DFT results

formula & space group & method & stiffness matrix element C13 [GPa] & stiffness matrix element C33 [GPa] & stiffness matrix element C44 [GPa] & Poisson's ratio (Hill) & polycrystalline longitudinal sound velocity [km/s] & transverse sound velocity v$_{t}$ of the polycrystalline aggregate [km/s] \\
\hline
Cu$_{2}$ZnHfSe$_{4}$ & I$\bar{4}$ & PBEsol & 62.86 & 89.46 & 18.52 & 0.395 & 3.793 & 1.582 \\